First-principles data

crystal & system & method & remark & smallest bond length d(O–Zn) [angstrom] & largest bonded O–Zn distance [angstrom] & surface–adsorbate O–Zr bond length [angstrom] & hydrogen-bond distance to the H of the donor O–H group [angstrom] \\
\hline
amorphous InGaZnO4 with 6.9 OH per nm² & surface O atom (bonded to 2 Zn, and to Zr of the adsorbate; accepting an H bond from O; 1.7 Å below the adsorbate-free surface's top heavy atom) beside the adsorbed product of the step O-H* + O-Zr(NMe2)3* → (O)2Zr(NMe2)2* + HNMe2 (earlier: Zr(NMe2)4 binds at O-H and loses NMe2 as HNMe2), coverage 0.86 per nm² & r2SCAN+rVV10 & one small patch, and a learned potential made the glass; the surface is metastable, as it has a lower form; the product may have lower forms & 1.97 & 1.99 & 2.05 & 2.05 \\